Computed values

Task: estimate the DFT (PBEsol) result for GeO4W (space group Pnna) (-2% biaxial strain in the (001) plane).
Answer: electron effective mass 1.80 m_e

Task: estimate the HSE06 hybrid DFT result for the cadmium tin selenide Cd4SnSe5 (space group I-4) (on the lattice of Cd4ZnSe5).
Answer: electron effective mass 0.50 m_e

Q: What does HLE17 give for CCl2N2Pb2 (space group C2/m) (remark: doubtful)?
A: The electron effective mass is 0.90 m_e.

Task: estimate the rVV10 result for C10H6B2F4N4 (space group C2/m) (at 4 GPa).
Answer: electron effective mass 3.60 m_e

Q: What does LAK give for Ba3ZrTi2O9 (space group Amm2)?
A: The electron effective mass is 0.75 m_e.

Q: What does rev-vdW-DF2 give for the zirconium titanium tin sulfide ZrTiSnS6 (space group R3) (remark: doubtful: the gap is so narrow that the bands may be inverted)?
A: The electron effective mass is 0.79 m_e.

Task: estimate the TASK result for ordered Zr0.5Ti0.5O2 (space group P-421m) (+2% uniaxial strain along [001]).
Answer: electron effective mass 4.89 m_e

Task: estimate the r2SCAN meta-GGA result for Li7NbO6 (space group R3) (-1% biaxial strain in the (11-20) plane) (remark: doubtful).
Answer: electron effective mass 2.87 m_e

Q: What does HSE06+D3 give for C4H11NO2Te (space group Pmn21)?
A: The electron effective mass is 0.97 m_e.

Task: estimate the DFT (PBEsol) result for the sodium gold gallium fluoride Na2AuGaF6 (space group C2/m).
Answer: electron effective mass 0.83 m_e

Q: What does HSE06+D3(BJ) give for C6H14P4O4Te2 (space group P-1) (+2.4% biaxial strain in the (001) plane, other dimensions held)?
A: The electron effective mass is 0.89 m_e.

Task: estimate the optB88-vdW result for MgSc2SiO6 (space group R-3).
Answer: electron effective mass 1.85 m_e

Task: estimate the HSE06 hybrid DFT result for LuAl2GaN4 (space group Cmmm).
Answer: electron effective mass 0.33 m_e

Q: What does DFT (PBEsol) give for dolomite-type C2CdMgO6 (space group R-3) (-4.5% uniaxial strain along [11-20], other dimensions held)?
A: The electron effective mass is 0.93 m_e.

Q: What does HLE17 give for NaO6SbSc2 (space group R3) (on the lattice of NaSc2BiO6)?
A: The electron effective mass is 1.08 m_e.

Task: estimate the r²SCAN+D3(BJ) result for C6Cl3F3 (space group C2/c).
Answer: electron effective mass 0.67 m_e